{"formula": "amorphous In-Ga oxide (In:Ga = 1:2)", "case": "O atom (bonded to 1 In and 3 Ga; 3.15 Å from the defect) at an O vacancy with one H 3.6 Å away (charge -1; as H on metal; the missing O was bonded to 1 In and 2 Ga; the metals nearest to the vacant site are In at 1.5 Å, Ga at 1.7 Å, In at 2.5 Å, Ga at 3.0 Å and Ga at 3.3 Å)", "xc": "HSE06 on r2SCAN geometries", "remark": "such values missed their lab check; a learned potential made the glass; metals trap two of the electrons, and in HSE06 such forms are almost never as stable as charge +1", "quadrupole coupling C_Q of ¹⁷O [MHz]": -1.13}
{"formula": "amorphous Ga-Zn oxide (Ga:Zn = 1:5)", "case": "O atom (bonded to 4 Zn; 3.51 Å from the defect) at interstitial H (charge -1; as a hydroxyl; nearest metals Ga at 2.2 Å, Ga at 2.5 Å, Zn at 2.6 Å, Zn at 2.6 Å and Zn at 2.9 Å)", "xc": "HSE06 on r2SCAN geometries", "remark": "such values missed their lab check; a learned potential made the glass; it may ionize in a larger cell; metals trap two of the electrons, and in HSE06 such forms are almost never as stable as charge +1", "quadrupole coupling C_Q of ¹⁷O [MHz]": -3.03}
{"formula": "amorphous In-Ga oxide (In:Ga = 1:5)", "case": "O atom (bonded to 1 In and 2 Ga; 2.60 Å from the defect) at interstitial H (charge +1; as a hydroxyl; nearest metals Ga at 2.4 Å, Ga at 2.6 Å, Ga at 2.9 Å, Ga at 2.9 Å and In at 3.1 Å)", "xc": "DFT-r2SCAN", "remark": "such values missed their lab check; a learned potential made the glass; includes a lasting rearrangement of the glass; the sign means little, as η is near 1", "quadrupole coupling C_Q of ¹⁷O [MHz]": -5.44, "field-gradient asymmetry η": 0.94}
{"formula": "non-crystalline In-Zn oxide of metal composition In:Zn = 2:1", "case": "O atom (bonded to 2 In and 1 Zn; to 3 In and 1 Zn without the defect; 1.68 Å from the defect) at interstitial H (charge -1; as a hydroxyl; nearest metals In at 2.4 Å, In at 2.7 Å, In at 2.7 Å, In at 2.8 Å and Zn at 2.8 Å)", "xc": "DFT-r2SCAN", "remark": "such values missed their lab check; a learned potential made the glass; the structure isn't a minimum in HSE06; it may ionize in a larger cell; metals trap two of the electrons, and in HSE06 such forms are almost never as stable as charge +1", "quadrupole coupling C_Q of ¹⁷O [MHz]": -2.59, "field-gradient asymmetry η": 0.75}
{"formula": "non-crystalline In-Ga oxide of metal composition In:Ga = 3:1", "case": "O atom (bonded to 4 In at 2.10 to 2.35 Å), non-defective cell, melt-quench realization 7", "xc": "r2SCAN with semicore states", "remark": "such values missed their lab check; a learned potential made the glass", "quadrupole coupling C_Q of ¹⁷O [MHz]": 2.77}
{"formula": "amorphous In-Ga-Zn-O (In:Ga:Zn = 1:4:1)", "case": "O atom (bonded to 1 In and 2 Ga at 1.81 to 2.08 Å), non-defective cell, melt-quench realization 6", "xc": "r2SCAN with semicore states", "remark": "such values missed their lab check; a learned potential made the glass", "quadrupole coupling C_Q of ¹⁷O [MHz]": 4.47}
{"formula": "non-crystalline Ga-Zn oxide of metal composition Ga:Zn = 2:1", "case": "O atom (bonded to 3 Ga; 3.34 Å from the defect) at interstitial H (charge -1; as H on metal; nearest metals Ga at 1.6 Å, Zn at 2.5 Å, Zn at 3.0 Å, Zn at 3.1 Å and Zn at 3.2 Å)", "xc": "HSE06 on r2SCAN geometries", "remark": "such values missed their lab check; a learned potential made the glass; usually not the lowest form at this charge", "quadrupole coupling C_Q of ¹⁷O [MHz]": 6.04}
{"formula": "amorphous In-Ga-Zn oxide (In:Ga:Zn = 5:1:6)", "case": "O atom (bonded to 1 In, 1 Ga and 2 Zn; 2.87 Å from the defect) at interstitial H (charge -1; as H on metal; nearest metals In at 1.9 Å, In at 2.1 Å, Zn at 2.7 Å, Zn at 2.9 Å and In at 3.1 Å)", "xc": "DFT-r2SCAN", "remark": "such values missed their lab check; a learned potential made the glass; usually not the lowest form at this charge", "quadrupole coupling C_Q of ¹⁷O [MHz]": -2.11, "field-gradient asymmetry η": 0.27}